Calculated properties

We ran harmonic transition-state theory on rev-vdW-DF2 on the reaction RuO(PhEt)* → Ru(PhEt)* + O* on Ru(10-15) (PhEt: ethylbenzene) (remark: this method missed its lab check on barriers; an adsorbate's ring lies on the surface, and has nearly left its metal; the barrier may be too low, as DFT didn't follow the whole path) and found that its lg(k_rev/s⁻¹) at 300 °C, site-normalised, unit coverages is 5.6.